crystal & system & theory & remark & log10 of the ratio of the uptake rate on W(110) to that on Si$_{3}$N$_{4}$ at 150 °C & log10 of the ratio of the uptake rate on W(110) to that on Si$_{3}$N$_{4}$ at 250 °C & log10 of the ratio of the uptake rate on W(110) to that on Si$_{3}$N$_{4}$ at 350 °C \\
\hline
W(110) (bare) against a-Si$_{3}$N$_{4}$ terminated by NH$_{2}$ at 4.3 per nm² and NH at 4.3 per nm² & initial uptake of (diisopropylamino)silane after the inhibitor aniline (100 Pa; a layer with a one-molecule gap in each cell wherever it stays), precursor gas at 10 Pa & transition-state theory on r²SCAN+rVV10 (no better than guessing on published processes) & this method missed its lab check on sticking probabilities; first steps on ideal surfaces, not a film's selectivity; one patch of a glass that a learned potential made; the slab has a lower form; this approach missed its lab check on selectivity; uptake on Si3N4 may be too low; uptake on W(110) may be too high & 12.6 & 11.4 & 10.6 \\